At the r2SCAN+rVV10 level, a P atom (in PH2; bonded to 2 H, and to 2 Si of the surface) of reacted PH3 (split into PH2 (on Si) and H (on Si)) on pristine (010) facet of Pnma NiSi (smallest lattice constant b) (coverage 0.89 per nm²) (remark: the thin slab distorts; the surface is metastable, as it has a lower form; other products may be lower) shows a r(P-H) of 1.42 Å, an adsorbate–surface P–Si bond length of 2.34 Å and a height above the topmost non-hydrogen atom of the adsorbate-free surface of 1.6 Å.